monoclinic Ba3Ni2Zn4 (No. 12) by r²SCAN → reflectance (450 nm) 55 %, reflectance (550 nm) 57 %, reflectance (633 nm) 60 %, reflectance (650 nm) 60 %
tetragonal BaAu4Zn2 (No. 139) by r²SCAN → reflectance (450 nm) 62 %, reflectance (550 nm) 63 %, reflectance (633 nm) 59 %, reflectance (650 nm) 58 %
hexagonal La3Al4Sn2 (No. 189) by r²SCAN → reflectance (450 nm) 59 %, reflectance (550 nm) 59 %, reflectance (633 nm) 60 %, reflectance (650 nm) 59 %
orthorhombic Th2B2C3 (No. 58) by r²SCAN → reflectance (450 nm) 35 %, reflectance (550 nm) 43 %, reflectance (633 nm) 39 %, reflectance (650 nm) 38 %
rhombohedral SnBiSb2 (No. 166) by r²SCAN+rVV10 → reflectance (450 nm) 92 %, reflectance (550 nm) 92 %, reflectance (633 nm) 91 %, reflectance (650 nm) 91 %
monoclinic Sc2MgHfP4 (No. 10) by r²SCAN → reflectance (450 nm) 39 %, reflectance (550 nm) 44 %, reflectance (633 nm) 42 %, reflectance (650 nm) 42 %
monoclinic CuIrTe4 (No. 12) by r²SCAN+rVV10 → reflectance (450 nm) 54 %, reflectance (550 nm) 56 %, reflectance (633 nm) 59 %, reflectance (650 nm) 59 %
tetragonal Fe6CoSi (No. 123) by r²SCAN → reflectance (450 nm) 53 %, reflectance (550 nm) 56 %, reflectance (633 nm) 56 %, reflectance (650 nm) 56 %
orthorhombic HfRh8Sb2 (No. 71) by r²SCAN → reflectance (450 nm) 61 %, reflectance (550 nm) 61 %, reflectance (633 nm) 60 %, reflectance (650 nm) 60 %
trigonal Sc4Sn2CN (No. 164) by r²SCAN → reflectance (450 nm) 46 %, reflectance (550 nm) 51 %, reflectance (633 nm) 56 %, reflectance (650 nm) 55 %
rhombohedral BaAu3 (No. 166) by r²SCAN → reflectance (450 nm) 42 %, reflectance (550 nm) 46 %, reflectance (633 nm) 58 %, reflectance (650 nm) 60 %
tetragonal Rb (rubidium) (No. 139) by r²SCAN → reflectance (450 nm) 75 %, reflectance (550 nm) 83 %, reflectance (633 nm) 85 %, reflectance (650 nm) 85 %
rhombohedral WPd4 (No. 166) by r²SCAN → reflectance (450 nm) 66 %, reflectance (550 nm) 69 %, reflectance (633 nm) 71 %, reflectance (650 nm) 71 %
orthorhombic BaAlSi (No. 62) by r²SCAN → reflectance (450 nm) 42 %, reflectance (550 nm) 38 %, reflectance (633 nm) 38 %, reflectance (650 nm) 39 %
cubic MgAu2In (No. 225) by r²SCAN → reflectance (450 nm) 81 %, reflectance (550 nm) 85 %, reflectance (633 nm) 84 %, reflectance (650 nm) 83 %
monoclinic Y3Pt4In7 (No. 12) by r²SCAN → reflectance (450 nm) 50 %, reflectance (550 nm) 59 %, reflectance (633 nm) 64 %, reflectance (650 nm) 64 %
tetragonal V5Mo4 (No. 139) by r²SCAN → reflectance (450 nm) 57 %, reflectance (550 nm) 61 %, reflectance (633 nm) 60 %, reflectance (650 nm) 60 %
tetragonal V3Mn4Co (No. 123) by r²SCAN → reflectance (450 nm) 52 %, reflectance (550 nm) 49 %, reflectance (633 nm) 48 %, reflectance (650 nm) 48 %
tetragonal SrPdCuSn2 (No. 119) by r²SCAN → reflectance (450 nm) 48 %, reflectance (550 nm) 40 %, reflectance (633 nm) 46 %, reflectance (650 nm) 50 %
tetragonal Zr4PdAl (No. 97) by r²SCAN → reflectance (450 nm) 56 %, reflectance (550 nm) 58 %, reflectance (633 nm) 59 %, reflectance (650 nm) 60 %
orthorhombic NiCu5Ge2 (No. 55) by r²SCAN → reflectance (450 nm) 47 %, reflectance (550 nm) 63 %, reflectance (633 nm) 70 %, reflectance (650 nm) 72 %
monoclinic Gd3Ni2 (No. 12) by r²SCAN → reflectance (450 nm) 52 %, reflectance (550 nm) 52 %, reflectance (633 nm) 55 %, reflectance (650 nm) 56 %
hexagonal MgNi2 (No. 194) by r²SCAN → reflectance (450 nm) 59 %, reflectance (550 nm) 63 %, reflectance (633 nm) 65 %, reflectance (650 nm) 64 %
orthorhombic Mg5AgAu6 (No. 71) by r²SCAN → reflectance (450 nm) 85 %, reflectance (550 nm) 85 %, reflectance (633 nm) 84 %, reflectance (650 nm) 83 %
tetragonal LaInGe2 (No. 123) by r²SCAN → reflectance (450 nm) 62 %, reflectance (550 nm) 70 %, reflectance (633 nm) 74 %, reflectance (650 nm) 74 %
cubic YCu4In (No. 216) by r²SCAN → reflectance (450 nm) 61 %, reflectance (550 nm) 70 %, reflectance (633 nm) 73 %, reflectance (650 nm) 73 %
tetragonal CaCo2B2 (No. 139) by r²SCAN → reflectance (450 nm) 27 %, reflectance (550 nm) 40 %, reflectance (633 nm) 44 %, reflectance (650 nm) 44 %
tetragonal Pd2Ag2Al (No. 139) by r²SCAN → reflectance (450 nm) 52 %, reflectance (550 nm) 69 %, reflectance (633 nm) 68 %, reflectance (650 nm) 69 %
orthorhombic Ag3ZnAl2 (No. 74) by r²SCAN → reflectance (450 nm) 69 %, reflectance (550 nm) 73 %, reflectance (633 nm) 76 %, reflectance (650 nm) 77 %
monoclinic AuIn6Bi2 (No. 10) by r²SCAN+rVV10 → reflectance (450 nm) 68 %, reflectance (550 nm) 68 %, reflectance (633 nm) 69 %, reflectance (650 nm) 69 %
tetragonal BaY2Mg3 (No. 123) by r²SCAN → reflectance (450 nm) 56 %, reflectance (550 nm) 52 %, reflectance (633 nm) 52 %, reflectance (650 nm) 54 %
rhombohedral PdPt4Te8 (No. 166) by r²SCAN+rVV10 → reflectance (450 nm) 50 %, reflectance (550 nm) 53 %, reflectance (633 nm) 57 %, reflectance (650 nm) 57 %